Calculated properties

Sr2PAt (space group No. 166) by r²SCAN → bulk modulus 30 GPa
In6Al2As7Sb (space group No. 156), substitutional Ge on the As site (site 4 of 7), x_Ge = 3.57% by r²SCAN → lattice constant a 4.259 Å, lattice constant c 28.27 Å, mean distance from the doped site to its 4 nearest neighbours 2.582 Å, change in volume per atom -0.296 %
RhFeNi2O6 (space group No. 146), neutral Ni vacancy (site 1 of 2), 40-site supercell by r²SCAN → net spin moment of the cell 24 μB, largest spin moment on one atom 3.728 μB
(100)-oriented LaPt2Ge surface (space group No. 62), 7.6 Å slab by GGA-PBEsol → work function 4.6 eV
MoCo5 (space group No. 189) by r2SCAN+SOC (remark: doubtful) → density of states within about 0.2 eV of the Fermi level 1.006 states/eV per atom, largest spin moment on one atom 1.568 μB, largest orbital moment on one atom, in size 0.067 μB
Sn2GeSe6 (space group No. 12), ultrathin sheet, 2L by r2SCAN+D3(BJ) → calculated band gap 0.6 eV
yttrium monoaluminate perovskite by HSE → calculated widest gap near the Fermi level 7.436 eV, calculated gap between filled and empty levels 7.436 eV
rhombohedral lanthanum aluminium oxide (space group No. 167), substitutional Nb on the La site, substitution level 1/8 by HSE (remark: doubtful: it includes the strain energy of another functional's geometry) → substitution energy 6.2 eV
calcium metagermanate wollastonite (space group No. 2), substitutional S on the O site (site 8 of 9), substitution level 1/18 by MACE-MPA-0 (machine-learned potential) → substitution energy 3.1 eV
YScPd (space group No. 62), substitutional Co on the Pd site, substitution level 1/8 by r²SCAN → substitution energy 1.8 eV
(11-20)-oriented AgSn2Sb surface (space group No. 166), 8.4 Å slab by GGA-PBEsol → work function 4.3 eV
IrCuIn4 (space group No. 69), substitutional Fe on the Cu site, substitution level 1/4 by GGA-PBEsol → substitution energy 0.4 eV
Y3BiO3 (space group No. 2), substitutional Se on the O site (site 3 of 3), substitution level 1/12 by GGA-PBEsol → calculated gap between filled and empty levels 0.194 eV
Sc4Co3Zn (space group No. 123), substitutional In on the Zn site, substitution level 1/4 by GGA-PBEsol → density of states within about 0.4 eV of the Fermi level 0.579 states/eV per atom, spin polarisation near the Fermi level 8.39 %, largest spin moment on one atom 0.458 μB
RuCo4Cu4 (space group No. 139) by GGA-PBEsol → volume 11 Å³ per atom
Ag2InGaSe2Te2 (space group C2), (100) surface, 12.5 Å film by HSE → surface energy 0.5 J/m²
TiTaNb3C4 (space group Cm) by r²SCAN → formation energy -0.8 eV per atom
AgCl (space group P42/mnm), (100) surface, 14.1 Å film by PBEsol+D3(BJ) → electron affinity 5.0 eV [observed: AgCl (Fm-3m): electron affinity 3 eV]
BaMg2As2O8 (space group R-3), Mo substituting for As, 1 in 8 by r2SCAN+D3(BJ)-ATM (remark: doubtful: differences from other cells or methods may come from unequal k-meshes, smearings or other settings) → largest spin moment on one atom 0.509 μB
Y3Ir2Pd (space group Cmmm), neutral Pd-on-Y antisite (8-fold site), 24-atom cell, from the pure elements by GGA-PBEsol → formation energy 1.6 eV
copper(II) metasilicate (CuSiO3) (space group No. 51) by PBEsol+SOC (remark: not the ground state) → largest spin moment on one atom 0.634 μB, largest orbital moment on one atom, in size 0.064 μB
NbVSb4 (space group Cm) by MACE-MPA-0 (machine-learned potential) (remark: without LO-TO splitting) → highest zone-center phonon frequency 220 cm⁻¹
(010)-oriented Pb2FeBiO6 surface (space group No. 12), 8.5 Å slab by LDA (remark: not the ground state) → ionization potential 5.3 eV
Sc2In2Al3N7 (space group No. 166), substitutional Si on the Al site (site 1 of 2), x_Si = 11.1% by r²SCAN → lattice constant a 3.075 Å, lattice constant c 53.16 Å, mean distance from the doped site to its 6 nearest neighbours 2.016 Å, change in volume per atom -0.678 %